DFT results

Compound; Space group; Case; observed; Functional; Remark; Result
H4CoO2BrCl; Cm; -; -; HSE06; -; maximum site-projected spin moment 2.707 Bohr magnetons
NbSF2; P4/mmm; -1.5% biaxial strain in the (001) plane; -; PBEsol; doubtful; E_strain 8.387 meV atom⁻¹
simple cubic elemental bismuth; -; -; Bi (R-3m): bulk modulus = 31.3 GPa (293 K); r²SCAN+rVV10; -; bulk modulus K 54 GPa
Ta4VC5; I4/mmm; +1% uniaxial strain along [100]; -; PBE; -; "c-axis length 22.07 Å; mass per unit volume 12.67 g cm⁻³; average nearest-neighbor distance ⟨d_NN⟩ 2.172 Å; distance from vanadium to the closest atom in its first coordination shell 2.143 Å; longest V–neighbour distance in the first coordination sphere 2.226 Å; strain averaged over the two transverse directions -0.237 %"
Zr3Ta3In4; Amm2; -; -; PET-OMat-S (machine-learned potential); -; bulk modulus K 117 GPa
Hf2ZrSnSe8; P2/m; on the lattice of Hf2ZrSnS8; -; vdW-DF-C09; -; density of states within about 0.4 eV of the Fermi energy 0.169 states/eV per atom
Li2GeMoS6; R-3; -; -; PET-MAD-S 1.6 (machine-learned potential); -; softest optical mode frequency at q = 0 (negative if unstable) -122.5 cm⁻¹
Mg3ZnS4; Cmmm; -; -; PBE+D3; without LO-TO splitting; maximum zone-center phonon frequency (no LO-TO splitting) 354 cm⁻¹
InAl4N5; R-3m; -0.75% biaxial strain in the (0001) plane; -; AM05; -; electron band mass 0.51 mₑ
Ta2W2Se5Te3; P3m1; -1.5% biaxial strain in the (0001) plane; -; PBE+D3(BJ); doubtful: the average over energy may be far from the value at the Fermi level itself, and can even change the other way; density of states within about 0.4 eV of the Fermi energy 0.447 states/eV per atom
InGaPSb; Pmm2; -; -; CHGNet 0.3.0 (machine-learned potential); doubtful: it relaxed to a cell whose proportions differ from the given one's by over 8%; softest optical mode frequency at q = 0 (negative if unstable) 44.49 cm⁻¹
Ga2NCl; P-6m2; -; -; rev-vdW-DF2; -; "lattice parameter a 3.255 Å; c-axis length 17.77 Å; mass per unit volume 3.847 g cm⁻³; average nearest-neighbor distance ⟨d_NN⟩ 2.218 Å; distance from chlorine to the closest atom in its first coordination shell 2.556 Å; longest Cl–neighbour distance in the first coordination sphere 2.556 Å"
BaSrTiSnO6; P4mm; -; -; PBEsol; doubtful; electron band mass 0.65 mₑ
Ba3Sc2S6; I4/mmm; -; -; PET-OMAD-S (machine-learned potential); -; "shear modulus (VRH average) 23.85 GPa; aggregate Young's modulus Y (VRH) 61.91 GPa; elastic constant C11 89.79 GPa; elastic constant C12 44.20 GPa; elastic constant C13 27.77 GPa; elastic constant C33 83.03 GPa"
B20 MnSi; P213; -; ordered moment = 0.4 μB (B20, for Mn, approximate, low-temperature helical phase); LDA; -; "density of states within about 0.2 eV of the Fermi energy 0.946 states/eV per atom; spin polarization near the Fermi level -7.58 %; maximum site-projected spin moment 0.610 Bohr magnetons"
NiCuAl2; P4/mmm; +3% biaxial strain in the (001) plane; -; PET-OMAD-S (machine-learned potential); -; "E_strain 6.815 meV atom⁻¹; mean in-plane stress (negative in compression) 3.218 GPa"
AlInGa2O6; P-3m1; -; -; r²SCAN; -; volume 10.6 Å³ per atom
WMo3Se8; P-6m2; +1% uniaxial strain along [1-100]; -; rev-vdW-DF2; -; volume 21.0 Å³ per atom
Hf2CS2; I4/mmm; -; -; rVV10; -; E_form -0.91 eV atom⁻¹
Ba2TiTaO6; P4/mmm; -; -; RPBE; doubtful: it includes the strain energy of another functional's geometry; E_form -2.81 eV atom⁻¹
Co2PdFe; P2_1/m; -; -; PBEsol; -; magnetization M 1.56 Bohr magnetons per atom
GaB2N2P; P3m1; on the lattice of AlB2N2P; -; PBE0; -; calculated bandgap 2.40 eV
Ba8As4OH2; I4/mmm; +1% uniaxial strain along [001], other dimensions held; -; SevenNet-0 (machine-learned potential); -; "E_strain 0.592 meV atom⁻¹; uniaxial stress (tension positive) 0.585 GPa"
stannite copper zinc tin sulphide; -; +1.6% biaxial strain in the (100) plane; unstrained Cu2ZnSnS4 (kesterite, I-42m): a = 5.427, c = 10.848 Å (powder, X-ray diffraction), density = 4.54 g/cm³ (powder, measured density, not X-ray, direct density measurement); PBE; -; "c-axis length 11.13 Å; mass per unit volume 4.406 g cm⁻³; average nearest-neighbor distance ⟨d_NN⟩ 2.352 Å; distance from copper to the closest atom in its first coordination shell 2.325 Å; longest Cu–neighbour distance in the first coordination sphere 2.328 Å"